First-principles data

crystal  space group  system  functional  remark  result
PdPtSTe  No. 160  atomically thin sheet, 3 monolayers  MS2  doubtful  vacuum work function 5.67 eV
ordered W0.5Mo0.5Se2  No. 59  atomically thin sheet, 4 monolayers  LDA  -  energy of cleavage 0.30 J m⁻²
GaBNP(11-20) surface  No. 160  film thickness 8.0 Å  PBE  -  E_surf 1.20 J m⁻²
ordered Ge0.0625Si0.9375  No. 8  P substituting for Si (P_Si) (site 3 of 15), 1 of 45 replaced  PBE  doubtful: it includes the strain energy of another functional's geometry  substitution energy 0.26 eV
ordered BiSbSe0.5S0.5Te2  -  neutral missing Te atom (v_Te) (site 2 of 4) in a sheet, 20-atom supercell  PBE  doubtful  total spin magnetic moment of the cell 0.214 Bohr magnetons; largest local magnetic moment (spin contribution) 0.035 Bohr magnetons
SrZn2Sb2  P-3m1  neutral H interstitial, 30-atom cell, from the pure elements  WC  doubtful: it includes the strain energy of another functional's geometry  ΔEf 1.14 eV
YRh2Ge2(1 0 0) surface  No. 139  film thickness 6.1 Å  PBEsol  -  E_surf 1.85 J m⁻²
ordered CoGe0.5Si0.5(0 0 1) surface  No. 4  film thickness 9.1 Å  PBE  -  vacuum work function 4.48 eV
B20 manganese silicide(0 0 1) surface  No. 198  film thickness 4.4 Å  LDA  -  vacuum work function 4.66 eV
MoPI  No. 186  atomically thin sheet, 3 monolayers  rev-vdW-DF2  doubtful  vacuum work function 3.62 eV
Ga (elemental gallium)  -  (0001) slab, thickness ≈ 12 Å, Al substituted for the outermost Ga  PBEsol  -  avg. NN distance rNN 2.623 Å; thickness t measured between outermost atomic centres 10.43 Å; nearest-neighbour distance from a substitution site to the rest of the slab 2.688 Å
In3Al3P2As4  No. 21  -  PBE  -  ρ_calc 4.300 g/cc; avg. NN distance rNN 2.497 Å; lattice parameter a 5.867 Å; b-axis length 17.61 Å; c 5.885 Å; average distance from Al to its 4 nearest neighbors 2.470 Å